First-principles data

DFT-r2SCAN predicts that the (11-20) surface of TiNb3CN3 in R3m (4.6 Å film) has a γ_surf of 2.80 J m⁻². DFT-PBEsol predicts that the (110) surface of KVCl6 in F-43m (13.6 Å film) has a γ_surf of 0.04 J m⁻². DFT-PBEsol gives the (1 0 0) face of magnesium cadmium telluride Mg2Cd3Te5 in I-4m2 (6.9 Å film) a γ_surf of 0.33 J m⁻². SevenNet-l3i5 (machine-learned potential) gives the (0 1 0) face of strontium gold phosphide SrAuP in Cmc2_1 (11.5 Å film) a γ_surf of 0.60 J m⁻². DFT-PBEsol gives the (10-10) face of D019 Ti3Sn (5.1 Å film) a γ_surf of 1.72 J m⁻². PET-OMat-S (machine-learned potential) predicts that the (0 0 1) face of intermetallic Pd8AuSn2 in Immm (12.0 Å film) has a γ_surf of 1.33 J m⁻². DFT (LDA) predicts that the (0 1 0) face of strontium calcium telluride SrCa2Te3 in Immm (16.1 Å film) (remark: doubtful: it includes the strain energy of another functional's geometry) has a γ_surf of 0.40 J m⁻². DFT-r2SCAN gives the (110) surface of Ti2NiAu in P4mm (8.9 Å film) a γ_surf of 1.67 J m⁻². MACE-MPA-0 (machine-learned potential) predicts that the (1 1 0) face of intermetallic TaW2Mo8 in C2/m (8.3 Å film) has a γ_surf of 3.27 J m⁻². DFT-PBEsol gives the (11-20) face of Pd2AsTe in P-6m2 (6.0 Å film) a γ_surf of 0.71 J m⁻². DFT-HSE06 gives the (1 1 0) face of intermetallic ScAgZn2 in F-43m (9.0 Å film) (remark: doubtful: it includes the strain energy of another functional's geometry) a γ_surf of 1.14 J m⁻². MACE-MPA-0 (machine-learned potential) gives the (10-10) face of intermetallic MoCr2 in P6_3/mmc (12.4 Å film) a γ_surf of 2.80 J m⁻². DFT-r2SCAN predicts that the (0 1 0) face of zirconium palladium germanide ZrPdGe in P2_1/m (5.9 Å film) has a γ_surf of 2.07 J m⁻². DFT-HSE06 predicts that the (1 0 0) face of tungsten ruthenium selenide W2RuSe4 in P-1 (13.1 Å film) has a γ_surf of 0.29 J m⁻². HISS+SOC gives the (1 0 1) face of aluminum antimonide AlSb in P4_2/mnm (11.3 Å film) (remark: doubtful: it includes the strain energy of another functional's geometry) a γ_surf of 0.62 J m⁻². vdW-DF3-opt1 predicts that the (1 0 0) face of perovskite SrHfS3 in Pnma (10.6 Å film) (remark: doubtful: it includes the strain energy of another functional's geometry) has a γ_surf of 0.79 J m⁻².